Compound & Symmetry & Functional & Volume per atom [Å^3/atom] \\
\hline
hexagonal Ba3Ir2NiO9 & P6_3/mmc, hexagonal & PBE+U & 13.9 \\